Zr2Nb, (100) thin film, about 8 Å thick, with tantalum in place of the outermost niobium by PBEsol → E_vac − E_F 3.41 eV